CrV₃P₆O₂₄ in R3 by HSE06 → calculated band gap 1.9 eV
In₃AgCa in I4mm by r2SCAN → states at the Fermi level per eV per atom of its element (Ca 3d) 0.23, states at the Fermi level per eV per atom of its element (Ag 4d) 0.037, states at the Fermi level per eV per atom of its element (In 5s) 0.040, states at the Fermi level per eV per atom of its element (In 5p) 0.31